Computed values

With PET-OMat-S (machine-learned potential), we obtain for Rh7Sn [Fm-3m] a volume of 14.7 Å3/atom.

Calculations on VTiMoS6 [#156] with r2SCAN+rVV10 yield an E_form of -1.20 eV atom⁻¹.

Calculations on L12 Cu3Ag with DFT (PBEsol) yield a Poisson's ratio (Hill) of 0.349, a longitudinal sound velocity vl (polycrystalline) of 4.725 km s⁻¹, a shear sound speed (polycrystalline) of 2.273 km s⁻¹ and an elastic-constant Debye temperature TD of 325.1 K.

Calculations on BaZnPb2 [#139] with vdW-DF2 yield an average DOS within approximately ±0.2 eV of the Fermi level of 0.516 states/eV per atom.